Calculations on Br1 La6 N3 S4 (Pnma) with r²SCAN yield a mean atoms-in-molecules (AIM) basin volume for La of 21.5 Å3, a mean atoms-in-molecules (AIM) basin volume for N of 18.5 Å3, a mean atoms-in-molecules (AIM) basin volume for S of 29.4 Å3 and a mean atoms-in-molecules (AIM) basin volume for Br of 33.8 Å3.